O vacancy with added NH near the interface of Al2O3 on As-terminated In0.5Ga0.5As(001), 1.0 Å into the amorphous Al2O3 from interface 1, the upper As-terminated (001) face of In0.5Ga0.5As against Al2O3 / HSE (remark: one site in one model; shallow levels aren't counted) / charge state stable throughout the band gap of In₀.₅Ga₀.₅As 0.00 e
In vacancy near the interface of pseudomorphic In₀.₅Ga₀.₅As on InP(001), 2.2 Å into the In0.5Ga0.5As from interface 1, at a site bonded to 4 As / HSE (remark: one site in one model; shallow levels aren't counted; the defect moves or rebonds away from this site) / charge state stable throughout the band gap of In₀.₅Ga₀.₅As 1 e